AgBiBr₆Li₂ [R3, no. 146], lattice fixed to that of Li₂AgBiCl₆
functional: r2SCAN
mean NN distance: 2.578 Å
mean distance d_avg of the 4 nearest atoms from the Br site: 2.696 Å

CaH₆Mg₂ [P4/mmm, no. 123], +2.4% equibiaxial strain in (110), other strain components zero
functional: r2SCAN
mean NN distance: 1.989 Å
shortest H–neighbor distance in the first coordination shell: 1.849 Å
d_max from H to its first coordination shell: 2.138 Å